DFT results

We ran transition-state theory on HSE06-D3(BJ)//r2SCAN+rVV10 on the reaction O-H* + Hf(MeCp)2Me(OMe) → O-Hf(MeCp)Me(OMe)* + MeCpH (first ligand exchange) on α-cristobalite SiO2(101) with 4.9 Q3 silanols (single Si-OH) per nm² (1.63 nm² supercell) (remark: r2SCAN+rVV10 missed its lab check on barriers) and found that its log10 of the surface reaction rate constant in s⁻¹, starting from the adsorbed state, at 100 °C is -3.4, its log10 of the surface reaction rate constant in s⁻¹, starting from the adsorbed state, at 200 °C is 0.0, its log10 of the surface reaction rate constant in s⁻¹, starting from the adsorbed state, at 300 °C is 2.2 and its log10 of the surface reaction rate constant in s⁻¹, starting from the adsorbed state, at 400 °C is 3.7.